| Formula | Symmetry | System | Functional | Remark | Result |
|---|---|---|---|---|---|
| monoclinic NaLiTiCoO4 | Cm | - | PW91 | - | largest atomic spin magnetic moment 2.520 μB |
| triclinic Zr2N2O | P1 | -4.5% axial strain in the [001] direction | PBE | doubtful | hole effective mass (harmonic mean over directions) 0.957 m0 |